Computed values

Compound  Case  Functional  Remark  Result
interstitial C at the metastable form of the coincidence interface of Al3Sc(111) with N-terminated wurtzite AlN(000-1)  lowest-energy site, one solute atom per 1.16 nm², 4:13 surface unit cell match, twist angle 13.9°, AlN strain 3.2% and 3.2%  DFT (r2SCAN)  an idealized interface, with no sites tried inside the AlN; the clean interface may be only metastable  distance from the C solute to the nearest Al atom 1.98 angstrom; distance from the C solute to the nearest Sc atom 2.24 angstrom; Bader charge on the C solute atom -2.98 e; Voronoi volume of the C solute 10.6 Å^3
interstitial C at the Σ3 (112)[1-10] symmetric tilt grain boundary in L12 Al3Sc  most stable site, one solute atom per 1.64 nm²  DFT (r2SCAN)  -  distance from the C solute to the nearest Al atom 1.98 angstrom; distance from the C solute to the nearest Sc atom 2.18 angstrom; Voronoi volume of the C solute 9.9 Å^3
interstitial C at the IrAl(110)/Ta-terminated WC-type TaN(0001) interface  lowest-energy site, one solute atom per 1.14 nm², 9:16 surface unit cell match, twist angle 5.9°, TaN strain -0.4% and -4.2%  DFT (r2SCAN)  an idealized interface, with no sites tried inside the TaN  distance from the C solute to the nearest Al atom 1.95 angstrom; distance from the C solute to the nearest Ir atom 2.05 angstrom; distance from the C solute to the nearest Ta atom 2.09 angstrom; Voronoi volume of the C solute 9.5 Å^3